DFT results

Compound	Symmetry	Functional	Computed band gap [eV]
HgZn5STe5	#156	PBEsol	0.00